Simulation summary

r²SCAN gives Mn_Rh in AuBa₆Pd₂Rh (R3) (1 in 4) a substitution energy E_sub of 1.65 eV.
SevenNet-l3i5+D3(BJ) (machine-learned potential) predicts that Pb substituting for Ag (3-fold site) in Ag4TeO4S (P213) (1 in 16) has a substitution energy E_sub of -0.98 eV.
HSE06 predicts that Co_Mn in theta-MnN (1 in 16) has a substitution energy E_sub of 1.06 eV.
PBEsol predicts that I_Te (site 2 of 4) in AuGa₅Te₈ (C2) (1 in 16) (remark: doubtful) has a substitution energy E_sub of 0.12 eV.
GAM gives Ge_Pd in BPd₂ (Pnnm) (1 in 16) (remark: doubtful: it includes the strain energy of another functional's geometry) a substitution energy E_sub of 1.87 eV.
LDA gives B_C (next to 4 Si) in C₂GeSi₂Sn (Pmm2) (1 in 8) (remark: doubtful: it includes the strain energy of another functional's geometry) a substitution energy E_sub of 0.35 eV.
SevenNet-0 (machine-learned potential) predicts that I_Se (next to 1 Pd and 3 Rh) in PdRh₅Se₈ (F222) (1 in 16) has a substitution energy E_sub of 0.55 eV.
r2SCAN+SOC predicts that Hg substituting for Ag (site 1 of 2) in Ag3BiSe4 (I-42m) (1 in 12) (remark: doubtful: it includes the strain energy of another functional's geometry) has a substitution energy E_sub of -0.42 eV.
HSE06 predicts that Ge substituting for In (site 3 of 7) in In7NP6 (Cm) (1 in 21) has a substitution energy E_sub of 1.04 eV.
PET-OMat-S (machine-learned potential) predicts that Zn_Si in Mn5Si3-type Si₃Zr₅ (1 in 12) has a substitution energy E_sub of 1.84 eV.
HSE06 predicts that B_Al (site 3 of 3) in Al₅GaP₆ (P-4m2) (1 in 20) (remark: doubtful: it includes the strain energy of another functional's geometry) has a substitution energy E_sub of 1.93 eV.
r²SCAN predicts that Zn_Au in AgAuCuPd (P4mm) (1 in 8) has a substitution energy E_sub of -0.14 eV.
vdW-DF-C09 gives Mo_Cu in Cu₂HgSnTe₄ (I-42m) (1 in 8) (remark: doubtful: it includes the strain energy of another functional's geometry) a substitution energy E_sub of 2.18 eV.
r²SCAN gives Gd_Ba in Ruddlesden-Popper Ba₂O₄Zr (I4/mmm) (1 in 10) a substitution energy E_sub of 1.12 eV.
PBEsol gives P_C in C₄Hf₄Zr (I4/m) (1 in 16) a substitution energy E_sub of 0.33 eV.
r²SCAN predicts that Tl_Hg in wurtz-stannite Cu₂HgSe₄Si (1 in 4) has a substitution energy E_sub of 0.27 eV.